First-principles data

The (11-20) surface of MoZnInF6 [P312] (11.0 Å film) was studied in N12, where its magnetic moment per atom equals 0.33 μB/atom.

Within r2SCAN meta-GGA, a neutral Ir vacancy defect (VIr) in ZrIrCo4 [F-43m, no. 216] (calculated in a cell of 24 atoms) is found to have a mean outward NN displacement Δr around the defect of 0.023 Å and a maximum host-atom displacement of 0.058 Å.

Within HSE06 hybrid DFT, MoSi2O6 [C2/c, no. 15] is found to have a unit-cell parameter a of 9.833 Å, a b of 8.497 Å, a lattice parameter c of 5.122 Å, a crystal density of 4.068 g/cm^3, a mean nearest-neighbour distance of 1.648 Å and a lattice parameter β (conventional cell) of 108.8 °.

Experiment gives undoped Cu2ZnSiSe4 (wurtz-stannite, Pmn21) a band gap of 2.2 eV (300 K, indirect). Within DFT (PBEsol), a neutral Cu vacancy defect (VCu) in stannite-type Cu2ZnSiSe4 (calculated in a cell of 32 atoms) is found to have a computed largest spacing between adjacent energy levels near the Fermi level of 0.607 eV and a computed energy of the lowest unoccupied state relative to the highest occupied state of 0.000 eV.

A neutral H interstitial defect (H_i) in MgCdZn4S6 [P3m1, no. 156] (calculated in a cell of 36 atoms) was studied in B3LYP, where its computed largest spacing between adjacent energy levels near the Fermi level equals 2.386 eV and its computed energy of the lowest unoccupied state relative to the highest occupied state equals 0.000 eV.

Within r2SCAN meta-GGA, Ge substituting for Al in MoRu3Al2 [P4/mmm] (1 in 8) is found to have an energy of substitution of 0.87 eV.

Within TASK, LiAuC2(11-20) [P-6m2, no. 187] (16.9 Å thick) is found to have a computed E_g of 1.87 eV.

Ag2CdGeSe3Te [Cm, no. 8] was studied in HSE06 hybrid DFT, where its computed E_g equals 0.70 eV.

Within r2SCAN+rVV10, a P dopant on a Ge site (PGe) (site 1 of 8) in SnGe8Si3 [P3m1, no. 156] (site fraction 1/32) (remark: doubtful: the moment doesn't fit the electron count, so bands are partly filled on this k-mesh) is found to have a net μ_spin per cell of 0.556 μ_B and a largest local spin magnetic moment μ_spin of 0.046 μ_B.

Within HSE06 hybrid DFT, a neutral Hf vacancy defect (VHf) in Hf4TiCN4 [I4/m, no. 87] (calculated in a cell of 30 atoms) is found to have a DOS near E_F (about ±0.4 eV) of 0.197 states/eV per atom.

Fe2PtNi(100) [I4/mmm, no. 139] (5.5 Å thick) was studied in r2SCAN meta-GGA, where its surface energy equals 2.42 J m⁻².

Within r2SCAN meta-GGA, Mg4Cu2AuGe [C2/m, no. 12] is found to have an average distance between Cu and its 8 nearest neighbours of 2.777 Å.